{"formula": "Ni2 Ru1 Si1", "sg": "#225", "case": "on the lattice of RuNi2Ge", "xc": "PBEsol", "magnetization M [μ_B/atom]": 0.00}
{"formula": "Hf1 N3 Nb2", "sg": "#164", "xc": "r2SCAN", "V/N [Å³/atom]": 11.0}